Computed values

According to RPBE//r²SCAN+rVV10, the reaction BH3(g) + H* → BH2* + H2(g) (exchange with a surface group; the two bonds swap partners) at a surface Si atom on hydrogen-covered silicon (001)-2×1 surface with a single subsurface germanium atom immediately under the reacting site (2.36 nm² surface cell) (remark: not checked against measurements; other bonds change too) has an energy of reaction between isolated reactants and isolated products of 0.02 eV.
At the optB88-vdW//rev-vdW-DF2 level, the reaction cyclo[CH2CH2CHCHCH]* → CpH* + H* on Ru/Si-terminated CsCl-type RuSi(110) (remark: not checked against measurements) shows a ΔrE for separately adsorbed species of 0.08 eV.
At the RPBE//rev-vdW-DF2 level, TiI3* dissociation into TiI2* and I* on the Si-terminated C49-TiSi2(021) surface (a < c < b) (remark: this method puts whole depositions too far uphill) shows a ΔrE for separately adsorbed species of -0.57 eV.
At the r²SCAN+rVV10 level, the reaction Si-N + CH3OH → Si-OCH3 + H-N of one molecule with one Si-N bond in a-SiN:H with 20 at.% H (Si44N62H26 model) (at one 1.79 Å bond picked for a low transition state, with the attacked Si bonded to 1 H and 3 N, and the leaving N to 1 H and 2 Si at angles of 119° and 126° to the bond) (remark: this method missed its lab check on reaction energies; the glass is a bond-switching model; includes a lasting rearrangement of the glass) shows a ΔE_rxn (vs. free molecule + empty glass, negative = favourable) of -0.91 eV.
According to ωB97M-V//r²SCAN+rVV10, the reaction Ru(cymene)(chd) → Ru(cymene)* + chd (with further changes of bonds; Ru(cymene)(chd) = (1,3-cyclohexadiene)(p-cymene)ruthenium) on a-SiO2 with a surface OH coverage of 4.1 per nm² (1.45 nm² supercell) (remark: not checked against measurements; one patch of a glass that a learned potential made; the slab has a lower form) has a reaction energy from the separated reactants to the separated products, with the surface annealed of 0.70 eV.
At the r²SCAN+rVV10//rev-vdW-DF2 level, MoO(CH2CHCH2)(ads) → Mo(CH2CHCH2)(ads) + O(ads) on the Mo(110) surface (remark: this method puts whole depositions too far uphill) shows a ΔrE for separately adsorbed species of 0.11 eV.
At the RPBE//rev-vdW-DF2 level, the reaction Ta(N(CH3)2)5(NH3)* → Ta(N(CH3)2)5* + NH3* on N-terminated ε-TaN(10-11) (remark: this method puts whole depositions too far uphill) shows a ΔrE for separately adsorbed species of -2.49 eV.
At the r²SCAN+rVV10//rev-vdW-DF2 level, the reaction CH3CH* → CH3C* + H* on Rh(211) (remark: not checked against measurements; the slab's lower magnetic state isn't used) shows a ΔrE for separately adsorbed species of -0.68 eV.
At the optB88-vdW//rev-vdW-DF2 level, cyclo[CCH(O)CH2CH2CCHCH2CH2]_ad + O_ad → cyclo[CCH(O)CH2CH2CCHCH2CH]_ad + OH_ad on the (0001) surface of Ru (remark: not checked against measurements) shows a ΔrE for separately adsorbed species of 0.45 eV.
According to r²SCAN+rVV10//rev-vdW-DF2, AlH(N(CH3)2)* → Al(N(CH3)2)* + H* on the Al/Rh-terminated RhAl(110) surface (remark: this method puts whole depositions too far uphill) has a ΔrE for separately adsorbed species of -0.08 eV.
At the RPBE//rev-vdW-DF2 level, the dissociation step *Co(C2H5)Cl → *CoCl + *C2H5 on the (0001) facet of Co (remark: this method puts whole depositions too far uphill) shows a ΔrE for separately adsorbed species of 0.08 eV.
At the optB88-vdW//rev-vdW-DF2 level, the reaction CHNH2* → CNH2* + H* on Ni/Si-terminated NiSi(010) (axes b < a < c) (remark: not checked against measurements) shows a ΔrE for separately adsorbed species of 0.30 eV.
According to rev-vdW-DF2, CH2CHOH(ads) → CH2COH(ads) + H(ads) on the Ir(111) surface (remark: not checked against measurements) has a ΔrE for separately adsorbed species of -0.34 eV.
At the r²SCAN+rVV10//rev-vdW-DF2 level, CH3C* dissociation into CH3* and C* on the Al/Sc-terminated Al3Sc(111) surface (remark: not checked against measurements; an adsorbed atom has sunk below the surface) shows a ΔrE for separately adsorbed species of -0.43 eV.
At the r²SCAN+rVV10 level, the reaction [C6H4N3]* + Mo(CO)6 → [C6H4N3]Mo(CO)5* + CO at a full inhibitor layer of benzotriazole (bound by benzotriazole + NH2* → C6H4N3* + NH3; 3.4 per nm²), less one molecule per cell, on a-Si3N4 with 4.3 NH2/nm² and 4.3 NH/nm² (1.16 nm² supercell) (remark: not checked against measurements; its edge-sharing tetrahedra may be unusually reactive; one patch of a glass that a learned potential made; the separated products may be too high; the slab has a lower form) shows a ΔE, separated reactants → separated products of 0.56 eV.
At the optB88-vdW//r²SCAN+rVV10 level, the reaction Ru(PhEt)(Et-chd) → Ru(PhEt)* + Et-chd (Ru(PhEt)(Et-chd) = (1-ethyl-1,4-cyclohexadiene)(ethylbenzene)ruthenium) on Si(100)-(2×1), with one H on each dimer atom (1.18 nm² cell) (remark: not checked against measurements; other bonds change too) shows a ΔE, separated reactants → separated products of -0.74 eV.
At the RPBE//rev-vdW-DF2 level, the reaction Al(N(CH3)2)2* → Al(N(CH3)2)* + N(CH3)2* on Al-terminated Al3Ti(110) (remark: this method puts whole depositions too far uphill) shows a ΔrE for separately adsorbed species of 0.62 eV.
At the optB88-vdW//rev-vdW-DF2 level, CH3CHC(a) → CH2CHC(a) + H(a) on the Si-terminated (10-12) face of TaSi2 (remark: not checked against measurements; the surface itself rearranges) shows a ΔrE for separately adsorbed species of 0.01 eV.
According to r²SCAN+rVV10//rev-vdW-DF2, MoCl2* → MoCl* + Cl* on the Mo/Si-terminated (110) surface of tetragonal MoSi2 (remark: this method puts whole depositions too far uphill) has a ΔrE for separately adsorbed species of 0.88 eV.
At the RPBE//rev-vdW-DF2 level, the dissociation of adsorbed AlH into adsorbed Al and H on the Al-terminated Al3Ta(110) surface (remark: this method puts whole depositions too far uphill) shows a ΔrE for separately adsorbed species of -0.13 eV.
According to r²SCAN+rVV10, the etch step *AlF2 + *F → AlF3(g) (the Al is an adatom, and takes F from the terrace) on RuAl(110) with 1.0 F per nm² on its terrace (1.00 nm² surface cell) (remark: not checked against measurements; r2SCAN+rVV10's magnetism here may be an artefact) has a ΔE to the separated products of 1.48 eV, an energy change of the surface reaction up to the adsorbed products, without desorption of -0.37 eV, an energy to desorb the gaseous product of 1.85 eV, a reaction energy to the adsorbed product in its lowest form found of -0.43 eV and a desorption energy of the gaseous product from its lowest adsorbed form found of 1.91 eV.
At the optB88-vdW//r²SCAN+rVV10 level, the reaction O-H* + HfCl4 → O-HfCl3* + HCl at a full inhibitor layer of butylphosphonic acid (bound by BuPO3H2 + OH* → PC4H10O3* + H2O; 5.6 per nm²), less one molecule per cell, on Cu2O(100) with 5.6 bridging OH per nm² (a model of copper's native oxide) (1.43 nm² cell) (remark: not checked against measurements; the reference layer relaxed to a lower form) shows a ΔE, separated reactants → separated products of 0.18 eV.
According to rev-vdW-DF2, CH2CHNCH2(a) → CH2CNCH2(a) + H(a) on the Si-terminated (111) face of NiSi2 (remark: not checked against measurements) has a ΔrE for separately adsorbed species of 0.62 eV.
At the rev-vdW-DF2 level, CH2CH* + O* -> CH2C* + OH* on Ni (111) (remark: not checked against measurements) shows a ΔrE for separately adsorbed species of -0.12 eV.
At the r²SCAN+rVV10//rev-vdW-DF2 level, SiBrN(CH3)2(a) → SiN(CH3)2(a) + Br(a) on the Si-terminated (110) face of Mo3Si (remark: not checked against measurements) shows a ΔrE for separately adsorbed species of 0.21 eV.
At the r²SCAN+rVV10 level, the reaction HfI4 → HfI3* + I* on a-Ta2O5 with a surface OH coverage of 4.7 per nm² (1.27 nm² supercell) (remark: not checked against measurements; one patch of a glass that a learned potential made; the slab has a lower form) shows an adsorbed-product state energy with respect to the isolated reactants (with annealing of the surface) of -2.10 eV.
According to optB88-vdW//rev-vdW-DF2, CH3NCH2CH2N(ads) → CH2NCH2CH2N(ads) + H(ads) on NiAl(110) with mixed Al/Ni termination (remark: not checked against measurements) has a ΔrE for separately adsorbed species of 0.32 eV.
At the r²SCAN+rVV10 level, the reaction Ge-O + HF → Ge-F + H-O of one molecule with one Ge-O bond in amorphous GeO2 (at one 1.73 Å bond picked for a low transition state, with the attacked Ge bonded to 4 O, and the leaving O to 2 Ge at an angle of 130° to the bond) (remark: this method missed its lab check on reaction energies; a learned potential made the glass; other bonds change too; the attacked bond doesn't fully break) shows a ΔE_rxn (vs. free molecule + empty glass, negative = favourable) of -0.45 eV.
According to rev-vdW-DF2, the elementary step Nb(CH3)3Cl2(ads) + H(ads) → Nb(CH3)3Cl(ads) + HCl(ads) on the Si-terminated (10-12) surface of NbSi2 (remark: this method puts whole depositions too far uphill) has a ΔrE for separately adsorbed species of 1.06 eV.
At the r²SCAN on r²SCAN+rVV10 geometries level, the reaction Al-N + H2 → Al-H + H-N of one molecule with one Al-N bond in non-crystalline AlN (a single bond of length 2.04 Å selected for low TS energy, target Al bound to 4 N, departing N bound to 4 Al at 87°, 114° and 116° from the bond) (remark: the same calculation in r2SCAN+rVV10 missed its lab check on reaction energies; a learned potential made the glass; the search is unsure in glasses with a metal) shows a ΔE_rxn (vs. free molecule + empty glass, negative = favourable) of 0.29 eV.
At the rev-vdW-DF2 level, the reaction CH3I* → CH3* + I* on Si-terminated PtSi(011) (axes b < a < c) (remark: not checked against measurements) shows a ΔrE for separately adsorbed species of -2.28 eV.
According to r²SCAN+rVV10, the etch step *AsH2 + *AsH → *As + AsH3(g) (AsH3 forming from AsH2 and a neighbouring AsH; once the site has reacted with 3 HF) on unpassivated In0.5Ga0.5As(110) surface (1.46 nm² surface cell) (remark: not checked against measurements; other bonds change too; the alloy is an ordered stand-in; the initial surface may have a lower form) has a reaction energy to separated products at the most favourable site found of 1.21 eV.